Calculated properties

| Crystal | Space group | System | Theory | Remark | Result |
|---|---|---|---|---|---|
| ferroelectric orthorhombic HfO2 | - | strontium on the hafnium site neighboring tantalum on the hafnium site | DFT-HSE06 | Sr_Hf–Ta_Hf(-7) may not be converged; some electrons of Sr_Hf–Ta_Hf(-7) may be the host's own; some electrons of Ta_Hf(-5) may be the host's own; Ta_Hf(-5) may not be converged | binding energy Eb for Sr_Hf²⁻ + Ta_Hf⁵⁻ -> (Sr_Hf-Ta_Hf)⁷⁻ (positive if bound) -1.17 eV |
| xenotime-type HoAsO4 | - | oxygen interstitial, Δμ at the growth limit of lowest defect ΔHf | r²SCAN with HSE06 band edges | - | formation energy (charge +2, Fermi level at VBM) 1.55 eV; formation energy (charge +1, Fermi level at VBM) 1.88 eV; formation energy (charge 0, Fermi level at VBM) 3.28 eV; formation energy (charge -1, Fermi level at VBM) 6.38 eV; formation energy (charge -2, Fermi level at VBM) 9.82 eV |
| Pd0.746Ag0.254 | Fm-3m | random alloy | DFT-r2SCAN | - | average sphere-integrated spin moment magnitude per Pd atom 0.26 Bohr magnetons |
| P2S7 | P2_1/c | fluorine on the sulfur site, atomic position 4e: 0.45, 0.1, 0.62 | r²SCAN+rVV10 with HSE06 band edges | - | zero-phonon energy for hole capture at a centre of charge -1 1.53 eV; Franck-Condon shift dFC for capture of a hole by a center of charge -1 0.68 eV; mean phonon energy Eph for capture of a hole by the -1 charge state 29 meV; lower bound on the Huang–Rhys factor S for hole capture in charge state -1 23.8; classical hole capture barrier from the configuration coordinate diagram (initial charge -1) 0.26 eV; free-to-bound emission peak (radiative hole capture, initial q = -1) 0.84 eV |
| MgO | - | boron on the magnesium site neighboring a magnesium vacancy defect | DFT-r2SCAN | - | binding energy Eb for B_Mg⁺ + Vac_Mg⁺ -> (B_Mg-Vac_Mg)²⁺ (positive if bound) 0.88 eV; binding energy Eb for B_Mg⁺ + Vac_Mg⁰ -> (B_Mg-Vac_Mg)⁺ (positive if bound) 1.17 eV; binding energy Eb for B_Mg⁺ + Vac_Mg⁻ -> (B_Mg-Vac_Mg)⁰ (positive if bound) 1.51 eV; binding energy Eb for B_Mg⁺ + Vac_Mg²⁻ -> (B_Mg-Vac_Mg)⁻ (positive if bound) 1.92 eV |
| Nd3Cu4Ge4 | Immm | (100) surface, ending in Nd3Cu4Ge4 over Nd3Cu4Ge4 | DFT-r2SCAN | - | surface energy γ 1.5 J/m^2 |
| ZnO | - | sulfur on the oxygen site neighboring sulfur on the oxygen site | DFT-HSE06 | - | (2+/0) level relative to the valence band maximum 0.57 eV; (2+/0) level's depth below the conduction band minimum 1.96 eV |
| alpha-quartz SiO2 | P3221 | C on O's site next to interstitial Na | DFT-r2SCAN | C_O–Na_i(+2) may not be converged | binding energy Eb for C_O⁺ + Na_i⁺ -> (C_O-Na_i)²⁺ (positive if bound) -0.22 eV |
| Li2GeF6 | P42/mnm | Tm on Li's site, in the growth that favours it most | r²SCAN with HSE06 band edges | - | formation energy (charge +2, Fermi level at VBM) -7.36 eV; formation energy (charge +1, Fermi level at VBM) -1.36 eV; formation energy (charge 0, Fermi level at VBM) 3.96 eV; formation energy (charge -1, Fermi level at VBM) 11.27 eV; formation energy (charge -2, Fermi level at VBM) 18.22 eV |
| Cd3Se2S | Cc | - | r²SCAN+rVV10 | - | V/N 27 Å3/atom |
| GaAs | - | Zn_i migration, neutral | DFT-HSE06 | - | migration energy for three-dimensional diffusion 1.34 eV |
| Si2N2O | Cmc2_1 | nitrogen on the oxygen site neighboring oxygen on the nitrogen site | DFT-HSE06 | - | binding energy Eb for N_O⁰ + O_N⁺ -> (N_O-O_N)⁺ (positive if bound) 0.05 eV; binding energy Eb for N_O⁻ + O_N⁺ -> (N_O-O_N)⁰ (positive if bound) 1.05 eV; binding energy Eb for N_O⁻ + O_N⁻ -> (N_O-O_N)²⁻ (positive if bound) 0.12 eV |
| KTaP4O13 | P2_12_12_1 | chlorine on the oxygen site, Wyckoff position 4a (0.1, 0.4, 0.92) | r²SCAN with HSE06 band edges | further charges may be stable | zero-phonon energy for hole capture at a centre of charge 0 3.90 eV; Franck-Condon shift dFC for capture of a hole by a center of charge 0 0.96 eV; mean phonon energy Eph for capture of a hole by the 0 charge state 111 meV; lower bound on the Huang–Rhys factor S for hole capture in charge state 0 8.6; classical hole capture barrier from the configuration coordinate diagram (initial charge 0) 2.24 eV; free-to-bound emission peak (radiative hole capture, initial q = 0) 2.94 eV |
| V2MnRu | P4/mmm | (100) surface, ending in MnRu over 2 V | DFT-r2SCAN | - | work function 4.0 eV |
| AlGaBaSe4(210) surface | P4/nbm | terminated by BaSe (out of BaGaAlSe2) over Se, GaAlSe (out of BaGaAlSe2) and Se, from the bulk band edges | r²SCAN+rVV10 | - | IP 4.8 eV |
| Sr6CaZrB6O18(11-20) surface | R-3 | terminated by O over a half layer of Sr and Sr, from the bulk band edges | DFT-HSE06 | - | electron affinity χ -0.8 eV |